amorphous indium gallium zinc oxide with an atomic ratio of In:Ga:Zn = 1:2:1, Ga atom (bonded to 4 O at 1.81 to 1.89 Å) (the 3rd highest in coupling of 3 such), defect-free, melt-quenched sample 4 by LAK on r2SCAN geometries (remark: such values missed their lab check; a learned potential made the glass) => C_Q(⁷¹Ga) -14.2 MHz
aqueous [Cd(OH)(H2O)5]⁺, octahedral, singlet by B3LYP-D4/C-PCM with no outer waters => highest harmonic vibrational frequency 3833 1/cm
amorphous In-Ga oxide (In:Ga = 1:5), In atom (neighbours O at 2.08, 2.08, 2.09, 2.17 and 2.19 Å; nearest metal Ga at 3.23 Å; 5.86 Å from the defect) at an O vacancy holding one H (charge 0; as H on metal; the missing O was bonded to 1 In and 2 Ga; nearest metals Ga at 1.8 Å, In at 2.1 Å, Ga at 2.7 Å, Ga at 3.5 Å and Ga at 3.6 Å) by DFT (r2SCAN) (remark: a learned potential made the glass; it may ionize in a larger cell; this form is never the stable one in HSE06) => s-projected atomic spin population (PAW sphere) 0.007 electrons, on-site p spin magnetisation within the PAW radius 0.001 electrons, on-site d spin population (PAW sphere) 0.000 electrons
D022 NbPd₃ (I4/mmm), DFT-r2SCAN optimised crystal structure by LAK => average Fermi velocity 5.64 ×10⁵ m/s
Ga₂O₃ with an amorphous structure, Ga atom (neighbours O at 1.90, 1.92, 1.95 and 1.98 Å; H at 1.57 Å; nearest metal Ga at 2.83 Å; 1.57 Å from the defect) at interstitial H (charge -1; as H on metal; nearest metals Ga at 1.6 Å, Ga at 2.3 Å, Ga at 2.6 Å, Ga at 2.7 Å and Ga at 3.1 Å) by LAK on r2SCAN geometries (remark: such values missed their lab check; a learned potential made the glass; usually not the lowest form at this charge; includes a lasting rearrangement of the glass) => C_Q(⁷¹Ga) -25.8 MHz, asymmetry parameter of the nuclear quadrupole interaction 0.71
gas-phase dissociative electron attachment e⁻ + PH2(iPr) → PH(iPr) + H⁻ by ωB97M-V//ωB97X-D3(BJ) (remark: not checked against measurements) => thermochemical threshold at 0 K 2.70 eV
Ir(EtCp)(CO)2 adsorbed on Ir(111) by rev-vdW-DF2 (remark: this method missed its lab check on binding energies) => harmonic-oscillator adsorption free energy at 10 Pa, 200 °C -2.16 eV, harmonic-oscillator adsorption free energy at 10 Pa, 300 °C -1.84 eV, harmonic-oscillator adsorption free energy at 10 Pa, 400 °C -1.53 eV
Ag 5-mer on monolayer hexagonal BN, lowest-energy 2D structure, lying flat by r2SCAN+rVV10 (remark: the program warned about an electronic state) => minimum Ag-Ag interatomic distance in the cluster 2.65 Å, nearest-neighbor distance to a surface N atom 3.10 Å, Q_Bader of the cluster 0.06 e, Σm_Hirshfeld over the cluster atoms (spin only) 0.8 μ_B, adhesion energy relative to the free cluster frozen in its supported geometry (positive = bound) 0.96 eV
(101̄4) facet of MgCl₂, reaction Mg(OCH3)* + Cl* → Mg vacancy + MgCl(OCH3)(g) at a top Mg atom (originally bonded to 5 Cl), surface unit cell of 1.56 nm² by rev-vdW-DF2//r2SCAN+rVV10 (remark: not checked against measurements) => ΔE_des of the etch product 3.69 eV
gas-phase electron-impact dissociative ionization Sr(O₂CH) + e⁻ → O₂CH⁺ (rearranged) + Sr + 2e⁻ by PBE0-D3(BJ)//ωB97X-D3(BJ) (remark: not checked against measurements) => thermochemical threshold at 0 K 12.33 eV
the reaction Al(hfac)I* → AlI* + hfac* on Al-terminated θ-CuAl2(001), hfac: hexafluoroacetylacetonate by harmonic transition-state theory on RPBE//rev-vdW-DF2 (remark: the surface itself rearranges; the saddle has no imaginary mode on a rigid slab) => base-10 logarithm of the per-site reverse rate constant in s⁻¹ at 300 °C and unit coverages 7.3
the gas-phase ion-pair formation e⁻ + GeCl3(OH) → GeCl3⁺ + OH⁻ + e⁻ by r2SCAN-D4//ωB97X-D3(BJ) (remark: not checked against measurements) => thermochemical threshold at 0 K 10.94 eV
reaction Mo(N(CH3)2)(NH2)* → Mo(N(CH3)2)(NH)* + H* on Mo/N-terminated β-Mo2N(001) by rev-vdW-DF2 (remark: this method puts whole depositions too far uphill) => reaction energy relative to isolated adsorbed species, without coadsorbate interactions -0.09 eV
gaseous VCl2⁻, quintet, anion of: vanadium dichloride by ωB97M-V//ωB97X-D3(BJ) => spin-state splitting E_triplet − E_quintet (no ZPE) 0.19 eV
CH₃NH* → CH₂NH* + H* on Mo(321) by RPBE//rev-vdW-DF2 (remark: not checked against measurements) => reaction energy relative to isolated adsorbed species, without coadsorbate interactions 0.03 eV
reduced-density amorphous InGaZnO₄ (ρ = 5.24 g cm⁻³), O atom (of a hydroxyl; neighbours In at 2.27 Å (which has 5 O), In at 2.31 Å (6 O), In at 2.31 Å (5 O); H at 0.997 Å; 1.0 Å from the defect) at interstitial H (charge -1; as a hydroxyl; nearest metals In at 2.6 Å, In at 2.6 Å, Ga at 2.7 Å, Ga at 2.8 Å and In at 2.8 Å) by HSE06 on r2SCAN geometries (remark: such values missed their lab check; a learned potential made the glass; metals trap two of the electrons, and in HSE06 such forms are almost never as stable as charge +1) => electric quadrupole coupling constant C_Q of the O-17 nucleus -3.89 MHz, asymmetry parameter of the nuclear quadrupole interaction 0.69
SiO₂ (amorphous, surface OH: 4.1 nm⁻²), band of the O-H stretch of hydrogen-bonded OH bonded to Si (one mode per cell) at the reacting site before the step O-H* + O-Hf(NEtMe)3* → (O)2Hf(NEtMe)2* + HNEtMe (earlier: Hf(NEtMe)4 binds at O-H and loses NEtMe as HNEtMe), 1.5 nm² supercell by r2SCAN+rVV10 (remark: one small patch, and a learned potential made the glass) => mean bond length ⟨r⟩ of the stretching bonds 0.994 Å, bond-projected interatomic force constant in Cartesian coordinates 34.4 eV/Å², H-bond contact distance between H and N 1.80 Å
the reaction CH3C(O)CCHC(CCH)CH(CH)CH2* + O* → CH3C(O)CCHC(CCH)CH(C)CH2* + OH* on Ru(10-15) by harmonic transition-state theory on optB88-vdW//rev-vdW-DF2 (remark: the same calculation in rev-vdW-DF2 missed its lab check on barriers) => log10 k_fwd (s⁻¹ per site, unit coverages) at 200 °C -1.7, log10 k_fwd (s⁻¹ per site, unit coverages) at 300 °C 1.0, log10 k_fwd (s⁻¹ per site, unit coverages) at 400 °C 2.8, base-10 logarithm of the per-site reverse rate constant in s⁻¹ at 300 °C and unit coverages 3.5
H₂O adsorbed on the clean α-Al₂O₃(11̄02) surface, adsorbed without dissociation, 0.82/nm² by r2SCAN+rVV10 => deformation energy of the surface 0.42 eV, ΔE_def of the adsorbate 0.18 eV, adsorbate-slab interaction energy, excluding deformation energies -2.21 eV, E_ads,nl (nonlocal dispersion part of the adsorption energy) -0.13 eV, adsorption ΔZPE 0.10 eV, highest harmonic vibrational frequency of the adsorbate 3826 1/cm
HfSiO4 (I41/amd), vacancy of Hf, charge +1, spin 1/2, about C1 symmetry, nucleus: Hf with 8 O at 2.11 to 2.29 Å, 4.22 Å from the atom with the most spin by DD-PBE0 on HSE06 geometries (remark: the state is in doubt) => Voronoi spin population of the atom 0.000 electrons
ferroelectric LiTaO3 (R3c), In on Ta's site by DD-RSH-CAM => nearest-neighbor In-O distance (charge state -2) 2.08 Å, displacement of In from the lattice site in charge state -2 0.02 Å
the gas-phase dissociative electron attachment e⁻ + GeHF3 → GeF3 + H⁻ by CCSD(T)//ωB97X-D3(BJ) (remark: not checked against measurements) => thermochemical threshold at 0 K 3.00 eV
gaseous BCl2(NEt2), name: dichloro(diethylamino)borane by ωB97M-V//ωB97X-D3(BJ) => N 2p character of the orbital vacated on vertical ionization 58 %, Cl 3p character of the orbital vacated on vertical ionization 14 %, C 2p character of the orbital vacated on vertical ionization 14 %, H 1s character of the orbital vacated on vertical ionization 6 %, B 2p character of the orbital vacated on vertical ionization 5 %, hole-orbital RMS radius (vertical ionisation) 1.8 Å
gas-phase dissociative electron attachment e⁻ + HiPr-fmd → CH3CHNHCHNCH(CH3)2⁻ + CH3, parent molecule: N,N'-diisopropylformamidine by PBE0-D3(BJ)//ωB97X-D3(BJ) (remark: not checked against measurements) => thermochemical threshold at 0 K 3.25 eV
cubic titanium(III) nitride (TiN) (Fm3̄m), aluminum atoms randomly occupying titanium lattice sites, concentration 6% on the titanium sublattice, 2.9 per 100 sites overall by r2SCAN on PBEsol geometries => approximate percentage of the projected density of states at EF on Ti atoms 89 %, approximate percentage of the projected density of states at EF on N atoms 11 %, approximate percentage of the projected density of states at EF on Al atoms 0.0 %
gas-phase dissociative attachment (e + GeCl₂(OH)₂ → OH + GeCl₂(OH)⁻) by ωB97M-V//ωB97X-D3(BJ) (remark: not checked against measurements) => thermochemical threshold at 0 K 0.63 eV
gaseous RhCp(CO)(OH2) by ωB97M-V//PBE0-D3(BJ) => ground-state multiplicity 1
beta-trisilicon tetranitride, pair made of a N vacancy and a Si vacancy (V_N–V_Si), charge 0, spin 1/2, on the N site with 3 Si at a mean 1.73 Å, about Cs symmetry, nucleus: Si with 4 N at 1.71 to 1.75 Å, 1.71 Å from the atom with the most spin, mean of 2 alike by PBEsol on HSE06 geometries (remark: the isotropic part lacks core polarization) => ²⁹Si isotropic hyperfine coupling constant 20.0 MHz, A_dip(²⁹Si) (A∥ = A_iso + 2A_dip) -1.39 MHz
AbA BcB AbA BcB AbA BcB polytype of 6-layer WS₂, site order: bottom to top, uppercase = anion by rev-vdW-DF2 with spin-orbit coupling (remark: not checked against measurements) => calculated band gap Eg 0.9 eV
amorphous In-Ga oxide (In:Ga = 3:1), In atom (bonded to 5 O at 2.04 to 2.22 Å), defect-free, quenched sample 1 by HSE06 on r2SCAN geometries (remark: such values missed their lab check, which had only other elements; a learned potential made the glass) => ¹¹⁵In C_Q -214 MHz
the aqueous cleavage of the Si-C bond of Si(OH)3-CH2SiH3 (a cluster model of SiC or SiCO) by OH⁻, 2 further explicit waters, etchant at 1 mol/L, associative path by ωB97M-V/SMD//B3LYP-D4 (remark: this method missed its lab check) => Gibbs energy of activation at 25 °C taken as the largest increase from the reactants or any preceding minimum 95.8 kJ mol⁻¹, per-bond log10 TST rate (rate in s⁻¹) for 1 M etchant at T = 25 °C -4.0, common logarithm of the per-bond second-order rate constant k2 in L mol⁻¹ s⁻¹ (Eyring theory, 25 °C, infinite dilution) -1.0
NiSi (Pnma), Ru on Si's site by DFT (r2SCAN) (remark: not checked against measurements) => formation energy above that of the most favorable Ru site, at the Ni-rich extreme where the formation energy of a native defect falls to zero 1.38 eV, formation energy above that of the most favorable Ru site, at the Si-rich extreme where the formation energy of a native defect falls to zero 5.59 eV, formation energy above that of the most favorable Ru site, for chemical potentials at the middle of their allowed range 3.48 eV